- diffusion of the pair of substitutional Cl and a vacancy on Si sites along the (103)[010] symmetric tilt grain boundary in C11b WSi2: DFT-PBEsol (remark: not checked against measurements) defect segregation energy, E_seg, from the WSi₂ bulk to the boundary (negative for attraction) -1.68 eV